[LDA] polar orthorhombic (Pca21) HfO2 with Ti on 6.25% of the cation sites, (001) film at -2% biaxial strain, one quasi-random Hf30Ti2O64 cell, single domain, axis 1 the long one and 3 along the polarization as counted from fluorite (remark: not checked against measurements): elastic stiffness constant C11 = 491 GPa, elastic stiffness constant C22 = 425 GPa, elastic stiffness constant C33 = 437 GPa, elastic stiffness constant C23 = 161 GPa, elastic stiffness constant C13 = 157 GPa, elastic stiffness constant C12 = 217 GPa
[r²SCAN+rVV10] monoclinic (P21/c) HfO2 with Si on 3.12% of the cation sites and uncompensated vacancies on 3.12% of the O sites, stress-free, one quasi-random Hf31SiO62 cell: average Born effective charge of Si = 1.92 e, average Born effective charge of Hf = 5.17 e, average Born effective charge of O = -2.61 e
[RPBE//rev-vdW-DF2] NiO* on Ni(111) (remark: the same calculation in rev-vdW-DF2 missed its lab check on binding energies): harmonic ΔG_ads at 200 °C, 10 Pa = -1.86 eV, harmonic ΔG_ads at 300 °C, 10 Pa = -1.60 eV, harmonic ΔG_ads at 400 °C, 10 Pa = -1.35 eV
[PBEsol (partly with r²SCAN force constants) + T-matrix and Boltzmann transport] 3C-GaP, Sb substituting for Ga (SbGa), q = +2, defect density 1×10²⁰ cm⁻³, without phonon-carrier scattering (remark: the same calculation in r2SCAN missed its lab check on dopants that give free carriers; the defect's scattering is probably a little low): avg. phonon-defect relaxation rate 1/τ_def (f = 0.5 THz) = 0.0082 ns⁻¹, avg. phonon-defect relaxation rate 1/τ_def (f = 1 THz) = 0.16 ns⁻¹, avg. phonon-defect relaxation rate 1/τ_def (f = 1.5 THz) = 1.2 ns⁻¹, avg. phonon-defect relaxation rate 1/τ_def (f = 2 THz) = 7.4 ns⁻¹, avg. phonon-defect relaxation rate 1/τ_def (f = 3 THz) = 50 ns⁻¹
[r²SCAN+rVV10//rev-vdW-DF2] decomposition of adsorbed Ir(CH3)(CO)3 to adsorbed Ir(CO)3 and adsorbed CH3 on Al/Ir-terminated IrAl(110) (remark: this method puts whole depositions too far uphill): reaction energy at infinite separation of the adsorbed species = -0.10 eV
[optB88-vdW//r²SCAN+rVV10] bare Co(0001) surface, bis(dimethylamino)dimethylsilane adsorbed, lateral cell area: 0.84 nm² (remark: not checked against measurements; crowded by its periodic images): molecular ΔE_ads (negative for binding) = -1.23 eV
[rev-vdW-DF2] MoF* → Mo* + F* on Si-terminated tetragonal MoSi2(112): molybdenum-fluorine distance in the activated complex (bond being broken) = 2.05 angstrom, imaginary frequency of the transition state (magnitude, rigid slab) = 169 cm-1, net charge on the adsorbate at the saddle point (Bader partitioning) = -0.34 e, zero-point energy correction to the forward activation energy = -0.01 eV
[rev-vdW-DF2//r²SCAN+rVV10] AlMe2Cl adsorbed on amorphous Si2N2O with 1.7 NH2, 3.4 OH and 3.4 NH per nm², coverage 0.85 per nm², intact (remark: not checked against measurements; one small patch, and a learned potential made the glass; counts from the monomer, though the vapour can be largely dimers; the surface is metastable, as it has a lower form): electronic adsorption energy ΔE_ads, exothermic negative = -1.43 eV
[rev-vdW-DF2] 2-atom Al cluster on the bare GaN(10-10) surface, lowest-energy isomer identified, without surface reaction (remark: the same calculation in r2SCAN+rVV10 missed its lab check): −E_form per atom of the adsorbed cluster, relative to isolated adatoms (positive = stable) = 0.30 eV, energy required to detach a single atom from the cluster onto the bare surface as an isolated adatom = 0.60 eV, formation energy per atom with respect to bulk metal = 0.15 eV, average energy per atom needed to remove all atoms of the cluster from the surface to vacuum as free atoms = 3.20 eV
[r²SCAN+rVV10] SiF4 adsorbed on Si0.5Ge0.5(100)-(2×1), with one H on each dimer atom, coverage 0.82 per nm², intact (remark: one random arrangement of the alloy): adsorbate charge state from Bader charge analysis (net charge, electron gain negative) = -0.05 e, adsorption-induced vacuum level shift = 0.04 eV
[rev-vdW-DF2] layer of CH3C adsorbed on the nitrogen-terminated (10-11) face of epsilon-TaN, simulation cell of 1.12 nm² in the surface plane (remark: the surface itself rearranges; a forced packing, past saturation): φ (coverage 11.6 nm⁻²) = 3.07 eV, q_Bader per adsorbate (average, 11.6 nm⁻²) = -0.28 e
[PBEsol on r²SCAN geometries] one excess Mo atom in methyl-terminated silicate glass (SiCOH) having 2 methyl groups per 3 Si atoms, q = +1 e, averaged over the simulation cells (remark: not checked against measurements; the glass is a bond-switching model; a lower path may be missing; a saddle is unconfirmed): Em (10 Å, from lowest-energy site) = 1.89 eV
[HSE06] orthorhombic YRhGe in Pnma, r²SCAN meta-GGA geometry, axes labelled c, a, b from longest to shortest: ballistic conductance per unit area across the (001) plane = 0.245 ×10¹⁵ S/m², ballistic conductance per unit area across the (100) plane = 0.251 ×10¹⁵ S/m², ballistic conductance per unit area across the (010) plane = 0.349 ×10¹⁵ S/m², ballistic conductance per unit area across the (110) plane = 0.328 ×10¹⁵ S/m², ballistic conductance per unit area across the (101) plane = 0.263 ×10¹⁵ S/m², ballistic conductance per unit area across the (011) plane = 0.346 ×10¹⁵ S/m²
[optB88-vdW//r²SCAN+rVV10] H-terminated Si(100)-(2×1), one H per surface dimer atom, reaction GeCl4 → GeCl3* + Cl*, lateral cell area: 1.18 nm² (remark: r2SCAN+rVV10 missed its lab check on barriers): activation energy from the adsorbed state = 2.05 eV, apparent activation energy relative to the separated reactants = 1.60 eV
[vdW-DF2] MeCHO adsorbed on TiN(111), with a full layer of O in the places of the next N, coverage 1.08 per nm², intact (remark: not checked against measurements; an idealized termination; a bond of the surface opens): electronic adsorption energy ΔE_ads, exothermic negative = -1.20 eV
[r²SCAN+rVV10] hydroxylated monoclinic ZrO2(-111) (4.5 bridging OH per nm²) with adsorbed RuO4, intact molecule, surface coverage 0.75 nm^-2 (remark: a bond of the surface opens): deformation energy of the surface = 1.22 eV, adsorbate contribution to the deformation energy = 2.06 eV, ΔE_int of the deformed adsorbate and slab = -4.72 eV, non-local dispersion part of the adsorption energy = -0.41 eV, change in zero-point energy upon adsorption = 0.05 eV, maximum adsorbate vibrational wavenumber (harmonic approximation) = 941 cm-1
[rev-vdW-DF2] CFO adsorbed on Ir(211): minimum bond length from adsorbed-species oxygen to surface iridium = 2.13 angstrom, minimum bond length from adsorbed-species carbon to surface iridium = 1.96 angstrom, r(O–C) within the adsorbate = 1.26 angstrom, r(C–F) within the adsorbate = 1.34 angstrom
[DD-r²SCAN] monoclinic HfO2, Sn substituting for Hf (SnHf), spin-polarized, total moment 1 μB at charge state +1 and 0 μB at charge state 0 (remark: such values missed their lab check): effective phonon energy ħΩ in charge state +1, along the +1/0 configuration coordinate = 27 meV, Franck–Condon shift dFC in charge state 0, from the geometry of charge state +1 = 1.33 eV, Huang–Rhys factor in charge state 0, starting from the geometry of charge state +1 = 39, effective phonon energy ħΩ in charge state 0, along the +1/0 configuration coordinate = 29 meV, emission bandwidth at 0 K for electron capture by a center of charge +1 = 0.55 eV
[LAK on r²SCAN geometries] amorphous In-Ga-Zn oxide (In:Ga:Zn = 10:1:1), In atom (bonded to 6 O; 3.86 Å from the defect) at interstitial H (charge -1; as H on metal; nearest metals In at 1.8 Å, In at 2.1 Å, In at 2.8 Å, In at 2.8 Å and In at 2.8 Å) (remark: such values missed their lab check, which had only other elements; a learned potential made the glass; usually not the lowest form at this charge): ¹¹⁵In NQCC (C_Q) = 118 MHz
[r2SCAN] Nb atom inserted into amorphous Ti37Al27C36, inserted into the largest voids, then relaxed, average over sites (remark: this method missed its lab check; a learned potential made the glass; other atoms move most in some hops; single hops understate the barrier to diffusion): lowest barrier for a single hop = 1.25 eV, solution energy at the saddle point of the lowest-barrier hop, relative to bulk Nb = 1.27 eV
[r²SCAN-D4//ωB97X-D3(BJ)] electron-induced cleavage of a free FeCl(CO) molecule into neutral FeCl, the CO⁺ fragment ion and 2 outgoing electrons (remark: not checked against measurements; a ground state's spin is unsure): thermodynamic threshold (T = 0 K) = 15.96 eV
[ωB97M-V//ωB97X-D3(BJ)] dissociative attachment process e + OsOCl3 → Cl⁻ + OsOCl2 in the gas phase (remark: not checked against measurements): thermodynamic threshold (T = 0 K) = -1.11 eV
[r²SCAN+rVV10] Sc-doped monoclinic Hf0.75Zr0.25O2 (P21/c) with Sc on 6.25% of cation sites and charge-compensating vacancies on 1.56% of O sites, 0 GPa, Hf23Zr7Sc2O63 quasirandom supercell, single configuration: mean static relative permittivity at constant strain = 17.6, minimum principal value of the static relative permittivity tensor at fixed strain = 14.7, middle eigenvalue of the static dielectric tensor at fixed strain = 18.3, greatest principal value of the static relative permittivity tensor at zero strain change = 19.7
[HSE06 on r²SCAN+rVV10 geometries] wurtzite Zn0.67Mg0.33O with uncompensated vacancies on 2.08% of the O sites, stress-free, one quasi-random Zn32Mg16O47 cell, uniform polarization reversal through the layered hexagonal structure: calculated energy gap (at the transition state) = 2.50 eV